DFT results

Task: estimate the r2SCAN result for GeTa2O6 (#9).
Answer: gap slope with pressure -3.0 meV/GPa, theoretical gap slope with log volume 0.36 eV, theoretical least direct gap slope with log volume 0.36 eV and hydrostatic bulk modulus 122 GPa

Q: What does r2SCAN give for LiMg2RuH7 (#194)?
A: The gap slope with pressure is 15.0 meV/GPa, the theoretical gap slope with log volume is -0.87 eV, the theoretical least direct gap slope with log volume is -0.87 eV and the hydrostatic bulk modulus is 58.1 GPa.

Q: What does r2SCAN give for TiCoIrSn (F-43m)?
A: The gap slope with pressure is 2.4 meV/GPa, the theoretical gap slope with log volume is -0.47 eV, the theoretical least direct gap slope with log volume is -0.25 eV, the log moment slope with log volume is 0.15 and the hydrostatic bulk modulus is 195 GPa.

Task: estimate the r2SCAN result for Ho5Re2O12 (C2/m) (remark: 4f levels left out; 4f moments left out).
Answer: gap slope with pressure -4.5 meV/GPa, theoretical gap slope with log volume 0.84 eV, theoretical least direct gap slope with log volume 0.82 eV, log moment slope with log volume 0.30 and hydrostatic bulk modulus 187 GPa

Q: What does r2SCAN+rVV10 give for CsInSb (C2/m)?
A: The gap slope with pressure is 37.3 meV/GPa, the theoretical gap slope with log volume is -0.82 eV, the theoretical least direct gap slope with log volume is -0.87 eV and the hydrostatic bulk modulus is 22.0 GPa.

Q: What does r2SCAN+rVV10 give for C4H12Cl4N2Pt (#64)?
A: The gap slope with pressure is -33.7 meV/GPa, the theoretical gap slope with log volume is 0.63 eV, the theoretical least direct gap slope with log volume is 0.57 eV and the hydrostatic bulk modulus is 18.7 GPa.

Task: estimate the r2SCAN+U result for MnSO4 (Pnma).
Answer: gap slope with pressure 16.1 meV/GPa, theoretical gap slope with log volume -1.08 eV, theoretical least direct gap slope with log volume -1.05 eV, log moment slope with log volume 0.06 and hydrostatic bulk modulus 66.8 GPa

Task: estimate the r2SCAN result for Y2RhSbO7 (#74).
Answer: gap slope with pressure 18.4 meV/GPa, theoretical gap slope with log volume -3.60 eV, theoretical least direct gap slope with log volume -2.33 eV and hydrostatic bulk modulus 195 GPa

Q: What does r2SCAN give for lead pyrophosphate (#2)?
A: The gap slope with pressure is 78.2 meV/GPa, the theoretical gap slope with log volume is -3.63 eV, the theoretical least direct gap slope with log volume is -4.16 eV and the hydrostatic bulk modulus is 46.4 GPa.

Task: estimate the r2SCAN+rVV10 result for InTeI (#14).
Answer: gap slope with pressure -109 meV/GPa, theoretical gap slope with log volume 1.44 eV, theoretical least direct gap slope with log volume 1.44 eV and hydrostatic bulk modulus 13.2 GPa

Task: estimate the r2SCAN+U result for Fe3O4F2 (#12).
Answer: gap slope with pressure -5.4 meV/GPa, theoretical gap slope with log volume 0.81 eV, theoretical least direct gap slope with log volume 0.29 eV, log moment slope with log volume 0.22 and hydrostatic bulk modulus 152 GPa

Task: estimate the r2SCAN+rVV10 result for C9H6O2 (#2).
Answer: gap slope with pressure -141 meV/GPa, theoretical gap slope with log volume 1.66 eV, theoretical least direct gap slope with log volume 1.73 eV and hydrostatic bulk modulus 11.8 GPa

Task: estimate the r2SCAN result for TaVFe2Sb2 (#6).
Answer: gap slope with pressure 45.5 meV/GPa, theoretical gap slope with log volume -6.00 eV, theoretical least direct gap slope with log volume -6.74 eV, log moment slope with log volume 13.9 and hydrostatic bulk modulus 132 GPa

Q: What does r2SCAN+rVV10 give for In2TeSe2 (#109)?
A: The gap slope with pressure is 6.0 meV/GPa, the theoretical gap slope with log volume is -0.11 eV, the theoretical least direct gap slope with log volume is -0.11 eV and the hydrostatic bulk modulus is 17.9 GPa.

Task: estimate the r2SCAN result for Ta2O3(SO3)2 (#14).
Answer: gap slope with pressure 63.9 meV/GPa, theoretical gap slope with log volume -4.66 eV, theoretical least direct gap slope with log volume -5.19 eV and hydrostatic bulk modulus 72.9 GPa

Task: estimate the r2SCAN result for Zr3SnO4F6 (#225).
Answer: gap slope with pressure -29.4 meV/GPa, theoretical gap slope with log volume 5.11 eV, theoretical least direct gap slope with log volume 5.04 eV and hydrostatic bulk modulus 174 GPa